{"compound": "Ta₃W₃Ti₂", "space_group": "Immm", "system": "under 4 GPa", "method": "r2SCAN+D3(BJ)-ATM", "density of states within about 0.2 eV of the Fermi level [states/eV per atom]": 0.986}
{"compound": "HfCr₃C₂N₂", "space_group": "C2/m", "method": "PET-OMat-S (machine-learned potential)", "bulk modulus [GPa]": 212}
{"compound": "LiMgIr₄Sn₄", "space_group": "Pmm2", "system": "(001) biaxial strain, ε = +0.75%", "method": "r2SCAN", "longest distance from Mg to its first shell of neighbours [Å]": 3.249, "strain normal to the (001) plane [%]": -0.890}
{"compound": "Ti₂MoSn", "space_group": "P4₂/mmc", "method": "PBEsol", "formation energy [eV/atom]": -0.25}
{"compound": "RbCrS₂O₈", "space_group": "P-3", "system": "+2.4% shear deformation between [0001] and [1-100]", "method": "HSE06", "remark": "doubtful", "electron effective mass [m_e]": 7.32}
{"compound": "MnRh₂SeO₈", "space_group": "P2/m", "method": "r2SCAN", "density of states within about 0.4 eV of the Fermi level [states/eV per atom]": 0.358, "spin polarisation near the Fermi level [%]": -0.58, "largest spin moment on one atom [μB]": 2.660}
{"compound": "CaAl₂Bi₂", "space_group": "P6₃/mmc", "method": "PBEsol", "volume [Å³/atom]": 29.9}
{"compound": "Hf3Zr2NbN6", "space_group": "P3m1", "method": "HSE06", "volume [Å³/atom]": 11.5}
{"compound": "C2N2Se", "space_group": "Cmce", "method": "mTASK", "electron effective mass [m_e]": 1.31}
{"compound": "Mg₃Zn₃Se₅Te", "space_group": "P3m1", "method": "r2SCAN", "formation energy [eV/atom]": -1.09}
{"compound": "Pd₃In₂", "space_group": "Fddd", "method": "AM05", "density of states within about 0.2 eV of the Fermi level [states/eV per atom]": 0.369}
{"compound": "Fe6IrGa", "space_group": "R-3m", "method": "PBEsol", "density of states within about 0.2 eV of the Fermi level [states/eV per atom]": 0.816, "spin polarisation near the Fermi level [%]": -27.15, "shear modulus (Hill average) [GPa]": 75.30, "Young's modulus (Hill average) [GPa]": 201.2, "elastic constant C11 [GPa]": 362.4, "elastic constant C12 [GPa]": 148.7}
{"compound": "Ti3VC2P2", "space_group": "P3m1", "method": "r2SCAN+rVV10", "density of states within about 0.4 eV of the Fermi level [states/eV per atom]": 0.439}
{"compound": "GaAlN₂", "space_group": "Cm", "system": "(100) biaxial strain, ε = +0.75%", "method": "PBEsol", "volume [Å³/atom]": 11.0}
{"compound": "Bi2YS4Cl", "space_group": "C2/m", "system": "at 1.5 GPa", "method": "mBEEF", "electron effective mass [m_e]": 0.30}
{"compound": "Au₂CuSn₄", "space_group": "C2/m", "system": "under 2 GPa", "method": "PBEsol", "volume [Å³/atom]": 21.5}